Calculations on trigonal C2 Hf5 N4 Nb1 (P-3m1) with PW91 yield an average DOS within approximately ±0.4 eV of the Fermi level of 0.290 states/eV per atom.

With rSCAN, we obtain for tetragonal In2 Nb1 Ni9 (P4/mmm) (remark: doubtful) an average DOS within approximately ±0.4 eV of the Fermi level of 0.530 states/eV per atom.